First-principles data

reaction Mo(CH2CHCH2)Cp(CO)2* → Mo(CH2CHCH2)Cp(CO)* + CO* on Mo(110) precovered with 11.4 O per nm², 1.75 nm² cell | harmonic transition-state theory on rev-vdW-DF2 (remark: this method missed its lab check on clean surfaces' barriers; the layer has a lower arrangement that the search missed; the layer rearranges into a higher form than its reference, and a lower one may exist; only an estimate, as no saddle converged; may be too fast, as any rise to the separated fragments isn't counted) | common logarithm of the reaction probability per surface collision from the gas phase at 300 °C, layer blocking not included: -5.2
reaction Ru(cymene)(tmm)* → Ru(cymene)* + tmm* on Ru(0001) precovered with 5.0 H per nm², 1.59 nm² cell, cymene: p-cymene, tmm: trimethylenemethane | harmonic transition-state theory on optB88-vdW//rev-vdW-DF2 (remark: the same calculation in rev-vdW-DF2 missed its lab check on clean surfaces' barriers; the search may have missed a lower arrangement of the layer; any barrier to entering the layer is left out; DFT didn't follow the whole path; may be too fast, as any rise to the separated fragments isn't counted) | common logarithm of the reaction probability per surface collision from the gas phase at 300 °C, layer blocking not included: 0.0
dissociation of adsorbed N$_2$H$_4$ into 2 adsorbed NH$_2$ on Ir(111) at a Cp precoverage of 1.9 nm⁻², 1.61 nm² cell | harmonic transition-state theory on optB88-vdW//rev-vdW-DF2 (remark: the same calculation in rev-vdW-DF2 missed its lab check on clean surfaces' barriers; the layer has a lower arrangement that the search missed; any barrier to entering the layer is left out) | common logarithm of the reaction probability per surface collision from the gas phase at 300 °C, layer blocking not included: 0.0
loss of one Cl atom from adsorbed RhCl(PF3)2 to the Rh(111) surface, leaving Rh(PF3)2* and Cl*, at a zinc precoverage of 15.9 atoms per nm², 1.57 nm² cell | harmonic transition-state theory on optB88-vdW//rev-vdW-DF2 (remark: the same calculation in rev-vdW-DF2 missed its lab check on clean surfaces' barriers; may be too fast, as any rise to the separated fragments isn't counted) | log10 γ at 300 °C, γ = reaction probability per gas-surface collision: 0.0